Computed values

PET-OMat-S (machine-learned potential) gives intermetallic Cr3Pt12Al [P4/mmm] an elastic stiffness c44 of 101.7 GPa, a Poisson's ratio (Voigt–Reuss–Hill average) of 0.324, an isotropic aggregate VP of 4.224 km s⁻¹, a S-wave velocity of the polycrystalline material of 2.154 km s⁻¹ and a θD^el of 291.6 K.
DFT (r2SCAN) predicts that L12 LaPd3 has an elastic stiffness c44 of 50.61 GPa, a Poisson's ratio (Voigt–Reuss–Hill average) of 0.326, an isotropic aggregate VP of 4.220 km s⁻¹, a S-wave velocity of the polycrystalline material of 2.146 km s⁻¹ and a θD^el of 270.3 K.